[HSE06] m-hafnium oxide, In substituting for Hf neighboring La substituting for Hf (In_Hf–La_Hf), charge -1, spin 1/2, about C1 symmetry, nucleus: O with 1 Hf at 2.06 Å, 1 In at 2.08 Å, 1 O at 2.12 Å and 1 La at 2.35 Å, 2.12 Å from the atom with the most spin (remark: this charge is never the stable one): smallest-magnitude principal value of the ¹⁷O hyperfine tensor = 15.6 MHz, ¹⁷O A-tensor eigenvalue of intermediate magnitude = 16.3 MHz, ¹⁷O principal hyperfine coupling constant (largest in magnitude) = -214 MHz, core contribution to the ¹⁷O Fermi contact term = 66.1 MHz
[HSE06] theta-Al2O3 (C2/m), N on O's site next to a vacancy of Al, charge 0, spin 1, on the Al site with 4 O at a mean 1.77 Å and the O site with 3 Al at a mean 1.83 Å, about Cs symmetry, nucleus: O with 3 Al at 1.76 to 1.89 Å, 2.35 Å from the atom with the most spin, mean of 2 alike: smallest-magnitude principal value of the ¹⁷O hyperfine tensor = -7.43 MHz, ¹⁷O A-tensor eigenvalue of intermediate magnitude = -8.58 MHz, ¹⁷O principal hyperfine coupling constant (largest in magnitude) = -21.5 MHz, core contribution to the ¹⁷O Fermi contact term = 3.68 MHz